1. WTaO4 (space group I-4m2), 12 GPa, relaxed from the F222 structure: MACE-MPA-0 (machine-learned potential) enthalpy relative to the I-4m2 phase 0.000 meV atom⁻¹
2. SiSn (space group F-43m), under an applied pressure of 2 GPa: GFN1-xTB (tight binding) enthalpy relative to the I-4m2 phase 382.7 meV atom⁻¹